Computed values

DFT-r2SCAN run on a-InGaZnO4, Ga atom (neighbours O at 1.86, 1.88, 1.89, 2.09 and 2.11 Å; nearest metal Zn at 2.96 Å), defect-free, melt-quenched sample 1 (remark: not checked against measurements; a learned potential made the glass) finished: initial-state ΔBE(Ga 1s) vs. the Ga mean in the defect-free film = 0.00 eV